Simulation summary

We ran PBEsol on hexagonal Sc$_{3}$C (space group P6$_{3}$/mcm) (using the Sc$_{3}$O cell parameters) and found that its density of states within about 0.2 eV of the Fermi level is 1.339 states/eV per atom. When orthorhombic AuInPd$_{2}$ (space group Pmm2) is calculated with HSE06, the density of states within about 0.2 eV of the Fermi level is 0.304 states/eV per atom, the mean Fermi velocity is 8.384 10⁵ m/s, the shear modulus (Hill average) is 26.03 GPa, the Young's modulus (Hill average) is 73.18 GPa, the Poisson's ratio (Hill average) is 0.406 and the longitudinal speed of sound in a polycrystal is 3.577 km/s. We ran LDA on TiMoGe4 (space group F222) and found that its density of states within about 0.2 eV of the Fermi level is 0.519 states/eV per atom. When trigonal Hf$_{2}$VSSe$_{5}$ (space group P3m1) is calculated with LDA, the density of states within about 0.2 eV of the Fermi level is 0.272 states/eV per atom, the spin polarisation near the Fermi level is 69.75 % and the largest spin moment on one atom is 1.131 μB. We ran SCAN on rhombohedral KIrS$_{2}$ (space group R$\bar{3}$m) and found that its density of states within about 0.2 eV of the Fermi level is 0.196 states/eV per atom and its mean Fermi velocity is 2.151 10⁵ m/s. We ran LDA on MoAu3 (space group R-3m) and found that its density of states within about 0.2 eV of the Fermi level is 0.697 states/eV per atom and its mean Fermi velocity is 5.090 10⁵ m/s. When tetragonal LaScSe$_{2}$ (space group P4/mmm) is calculated with LDA, the density of states within about 0.2 eV of the Fermi level is 0.689 states/eV per atom and the mean Fermi velocity is 5.466 10⁵ m/s. In experiments on unstrained SrFeO3 (perovskite, Pm-3m), the ordered moment is 2.7 μB (for Fe, 77 K, helical spin structure). We ran HSE06 on cubic perovskite SrFeO$_{3}$ (+3% biaxial strain in (110), no Poisson relaxation) and found that its density of states within about 0.2 eV of the Fermi level is 0.086 states/eV per atom, its spin polarisation near the Fermi level is 99.98 %, its largest spin moment on one atom is 3.716 μB, its energy relative to the unstrained cell is 23.62 meV/atom and its mean in-plane stress, positive in tension is 10.39 GPa.